Simulation summary

1. NiIrY2 (space group Amm2): HSE12s theoretical band gap 0.00 eV
2. Sc4Ge2O (space group I4/mmm), (100) surface, d_slab = 4.1 Å: HSE06 theoretical band gap 0.00 eV
3. Li2CN2 (space group I4/mmm), (100) surface, d_slab = 5.5 Å: PBEsol theoretical band gap 3.43 eV
4. Rb2TeCl2Br4 (space group I4/m), (101) surface, 6.1 Å film: HSE06 theoretical band gap 3.25 eV